Compound, Symmetry, Method, Result
Pd14CuAl, Amm2, r2SCAN with spin–orbit coupling, magnetocrystalline anisotropy constant 0.18 MJ/m³
CoNi6Rh, P4/mmm, r2SCAN with spin–orbit coupling, magnetocrystalline anisotropy constant -0.63 MJ/m³; magnetic anisotropy energy (MAE) -0.050 meV per magnetic atom
Y6MnTe2, P-62m, r2SCAN with spin–orbit coupling, magnetocrystalline anisotropy constant -0.16 MJ/m³; magnetic anisotropy energy (MAE) -0.24 meV per magnetic atom
Nb2VFe, P4/mmm, r2SCAN with spin–orbit coupling, magnetocrystalline anisotropy constant 0.088 MJ/m³; magnetic anisotropy energy (MAE) 0.033 meV per magnetic atom
Ni9In2Sb, P4/mmm, r2SCAN with spin–orbit coupling, magnetocrystalline anisotropy constant 0.13 MJ/m³; magnetic anisotropy energy (MAE) 0.015 meV per magnetic atom
Cr2CoIr, P4/mmm, r2SCAN with spin–orbit coupling, magnetocrystalline anisotropy constant 2.54 MJ/m³; magnetic anisotropy energy (MAE) 0.27 meV per magnetic atom; anisotropy field 27 T; dimensionless magnetic hardness (κ) 7.51; theoretical limit of the magnetic energy product (BH)_max 11 kJ/m³
CrCo5Al6, Cmmm, r2SCAN with spin–orbit coupling, magnetocrystalline anisotropy constant 0.14 MJ/m³; magnetic anisotropy energy (MAE) 0.031 meV per magnetic atom; anisotropy field 1.1 T; dimensionless magnetic hardness (κ) 1.28; theoretical limit of the magnetic energy product (BH)_max 22 kJ/m³
Sc5CoZn4, P4/mmm, r2SCAN with spin–orbit coupling, magnetocrystalline anisotropy constant -0.028 MJ/m³; magnetic anisotropy energy (MAE) -0.031 meV per magnetic atom
Fe3Al2Ge, P63/mmc, r2SCAN with spin–orbit coupling, magnetocrystalline anisotropy constant 0.49 MJ/m³; magnetic anisotropy energy (MAE) 0.079 meV per magnetic atom
MnPd7Sb2, I4/mmm, r2SCAN with spin–orbit coupling, magnetocrystalline anisotropy constant -0.14 MJ/m³; magnetic anisotropy energy (MAE) -0.15 meV per magnetic atom
CrTiTe4, C2/m, r2SCAN with spin–orbit coupling, magnetocrystalline anisotropy constant 0.055 MJ/m³; magnetic anisotropy energy (MAE) 0.055 meV per magnetic atom
Ti3Co4Sn, P4/mmm, r2SCAN with spin–orbit coupling, magnetocrystalline anisotropy constant 0.040 MJ/m³; magnetic anisotropy energy (MAE) 0.0069 meV per magnetic atom; anisotropy field 0.24 T; dimensionless magnetic hardness (κ) 0.53; theoretical limit of the magnetic energy product (BH)_max 36 kJ/m³
NbVO4, C2/c, r2SCAN with spin–orbit coupling, magnetocrystalline anisotropy constant 0.047 MJ/m³; magnetic anisotropy energy (MAE) 0.018 meV per magnetic atom
ZrCrAs, P-62m, r2SCAN with spin–orbit coupling, magnetocrystalline anisotropy constant -0.039 MJ/m³; magnetic anisotropy energy (MAE) -0.012 meV per magnetic atom
TaMnNi14, P4/mmm, r2SCAN with spin–orbit coupling, magnetocrystalline anisotropy constant 0.66 MJ/m³; magnetic anisotropy energy (MAE) 0.056 meV per magnetic atom; anisotropy field 2.2 T; dimensionless magnetic hardness (κ) 1.23; theoretical limit of the magnetic energy product (BH)_max 108 kJ/m³
SrRhRuO6, P312, r2SCAN with spin–orbit coupling, magnetocrystalline anisotropy constant -1.93 MJ/m³; magnetic anisotropy energy (MAE) -0.74 meV per magnetic atom
Rb3HgMn2Br9, P-3m1, r2SCAN with spin–orbit coupling, magnetocrystalline anisotropy constant -0.014 MJ/m³; magnetic anisotropy energy (MAE) -0.021 meV per magnetic atom
HfCoRhCu, Pmmm, r2SCAN with spin–orbit coupling, magnetocrystalline anisotropy constant 0.096 MJ/m³; magnetic anisotropy energy (MAE) 0.033 meV per magnetic atom
CrPt6Sn, P4/mmm, r2SCAN with spin–orbit coupling, magnetocrystalline anisotropy constant 4.44 MJ/m³; magnetic anisotropy energy (MAE) 3.5 meV per magnetic atom; anisotropy field 37 T; dimensionless magnetic hardness (κ) 7.73; theoretical limit of the magnetic energy product (BH)_max 19 kJ/m³
SrCo2GeAs, I4mm, r2SCAN with spin–orbit coupling, magnetocrystalline anisotropy constant 0.47 MJ/m³; magnetic anisotropy energy (MAE) 0.13 meV per magnetic atom
Cs2NaMoBr6, Fm-3m, r2SCAN with spin–orbit coupling, magnetocrystalline anisotropy constant -0.0014 MJ/m³; magnetic anisotropy energy (MAE) -0.0028 meV per magnetic atom
Hf5MnCo6, Immm, r2SCAN with spin–orbit coupling, magnetocrystalline anisotropy constant 0.057 MJ/m³; magnetic anisotropy energy (MAE) 0.0093 meV per magnetic atom
ScNi5, P6/mmm, r2SCAN with spin–orbit coupling, magnetocrystalline anisotropy constant 0.24 MJ/m³; magnetic anisotropy energy (MAE) 0.022 meV per magnetic atom; anisotropy field 2.1 T
RbGdSe4, P4/nbm, r2SCAN with spin–orbit coupling, magnetocrystalline anisotropy constant -0.32 MJ/m³; magnetic anisotropy energy (MAE) -0.34 meV per magnetic atom